Formula; Symmetry; Theory; Remark; ΔHf [eV/atom]
AgAu₃InLa; R3m; LDA; doubtful: it includes the strain energy of another functional's geometry; -0.45